{"formula": "(32-51) twin boundary in WC-type WC", "xc": "r2SCAN", "remark": "a lower structure may exist", "shortest carbon-carbon distance [angstrom]": 2.59, "shortest C–W interatomic distance [angstrom]": 1.99, "shortest tungsten-tungsten distance [angstrom]": 2.68}